1. In3Pt2 (P-3m1), (11-20) facet: r²SCAN+rVV10 surface energy 1.2 J/m2
2. Ba3Ti3O12B2 (P31m): r2SCAN meta-GGA bulk modulus 120 GPa
3. HfGeO4 (I41/a): r2SCAN meta-GGA density 8.44 g/cm³, energy above competing phases -18 meV/atom, cohesive energy 6.43 eV/atom
4. RhNb5Ta6 (Immm): r²SCAN, from the Fermi surface mean plasma frequency 5.97 eV
5. K2NiF4-type barium orthoplumbate: r²SCAN's bands fitted to HSE06's (with spin-orbit coupling) band gap of the bands used, in HSE06 with spin-orbit coupling 2.42 eV
6. PTeSe3 (P21/m): r²SCAN+rVV10 shear modulus 12 GPa, Young's modulus 30 GPa
7. magnesium selenite (Pnma): r²SCAN+rVV10 formation energy -1.8 eV/atom [observed: MgSeO3 (phase not stated): formation enthalpy = -900.34 kJ/mol (298.15 K, solution calorimetry)]
8. Ca3MoO6 (P21/c), (011) surface: r2SCAN meta-GGA surface energy 1.1 J/m2
9. CuLuBaS3 (Cmcm): r2SCAN meta-GGA volume 22 Å³/atom
10. Cs2Te2 (Pbam): r2SCAN meta-GGA volume 46 Å³/atom
11. BeGeP2 (I-42d): r²SCAN with the gap of HSE06, with independent particles highest principal refractive index at 1550 nm 3.09
12. NiRhB (C2/m): r²SCAN, with independent particles film's extinction coefficient k at 365 nm 2.39, film's refractive index n at 365 nm 2.56